Formula  System  Method  Remark  Isotropic ¹⁷⁷Hf hyperfine coupling a [MHz]  Axial ¹⁷⁷Hf hyperfine coupling b (A∥ = a + 2b) [MHz]
m-HfO2  N_O-C_O associate, charge 0, spin 1/2, on the O site with 4 Hf at a mean 2.20 Å and the O site with 3 Hf at a mean 2.08 Å, about C1 symmetry, nucleus: Hf with 6 O at 2.07 to 2.19 Å and 1 N at 2.35 Å, 2.99 Å from the atom with the most spin  r2SCAN on HSE06 geometries  this charge is never the stable one; the isotropic part lacks core polarization  36.6  3.21